DFT (PBE) predicts that SnSiO4 in P63, #173 (-3% biaxial strain in the (0001) plane) has a cell volume per atom of 18.8 A^3/atom.